Simulation summary

the Ir adatom on Ir/Si-terminated MnP-type IrSi(010) (ideal cut) was studied in r²SCAN (remark: not checked against measurements; the perfect crystal would probably distort at 0 K; a lower path may exist; may include the magnetism of the slab's underside; uses lower magnetic states in which it wasn't relaxed; this ideal face wouldn't be stable in equilibrium; the crystal distorts easily, so it may depend on the cell), where its Vineyard attempt frequency across [100] equals 53 THz and its abs(ν‡), imaginary mode at the transition state, across [100] equals 2.2 THz.
Within r²SCAN, the Rh vacancy on Rh-terminated Pnma Rh2Si(100) (ideal cut, lowest-energy termination) (remark: not checked against measurements; a lower path may exist; a lower form of the defect may exist) is found to have a Vineyard attempt frequency across [010] of 10 THz and an abs(ν‡), imaginary mode at the transition state, across [010] of 1.0 THz.
an adsorbed niobium atom on the Al-terminated (110) facet of Al₃Nb in the D0_22 phase (bulk-truncated surface, most stable termination) was studied in r²SCAN (remark: not checked against measurements; its lowest form is Nb on Al's site plus Al adatom; may include the magnetism of the slab's underside; uses lower magnetic states in which it wasn't relaxed), where its attempt frequency ν_0 (Vineyard) along [1̄10] equals 0.81 THz and its ν_imag at the saddle point (magnitude), along [1̄10] equals 1.3 THz.
the Si adatom on the Si/Zr-terminated (001) surface of C49 ZrSi₂ (ideal, unreconstructed surface) was studied in r²SCAN (remark: not checked against measurements; a lower path may exist; uses lower magnetic states in which it wasn't relaxed; this ideal face wouldn't be stable in equilibrium), where its Vineyard attempt frequency across [100] equals 44 THz and its abs(ν‡), imaginary mode at the transition state, across [100] equals 2.8 THz.
Within r²SCAN, the Al adatom on the AuAl(001) surface terminated by Al atoms (bulk space group P21/m) (ideal bulk cut, most stable termination, unit cell with β = 92°) (remark: not checked against measurements; its lowest form is Al on Au's site plus Au adatom; may include the magnetism of the slab's underside; this ideal face wouldn't be stable in equilibrium) is found to have a Vineyard attempt frequency across [010] of 3.2 THz and an abs(ν‡), imaginary mode at the transition state, across [010] of 2.4 THz.
Within r²SCAN, the Zr adatom on Al-terminated L12 Al3Zr(110) (bulk-truncated surface, most stable termination) (remark: not checked against measurements; uses lower magnetic states in which it wasn't relaxed) is found to have a Vineyard attempt frequency across [001] of 41 THz and an abs(ν‡), imaginary mode at the transition state, across [001] of 1.8 THz.
Within r²SCAN, the Si vacancy on Ni/Si-terminated δ-Ni2Si(101) (bulk-truncated surface, most stable termination) (remark: not checked against measurements; may include the magnetism of the slab's underside; uses lower magnetic states in which it wasn't relaxed) is found to have an attempt frequency ν_0 (Vineyard) along [010] of 8.2 THz and a ν_imag at the saddle point (magnitude), along [010] of 2.9 THz.
the Sc atom adsorbed on the mixed Sc–Si termination of CrB-type ScSi(001) (ideal, unreconstructed surface) was studied in r²SCAN (remark: not checked against measurements; may include the magnetism of the slab's underside; uses lower magnetic states in which it wasn't relaxed), where its attempt frequency ν_0 (Vineyard) along [100] equals 23 THz and its ν_imag at the saddle point (magnitude), along [100] equals 0.9 THz.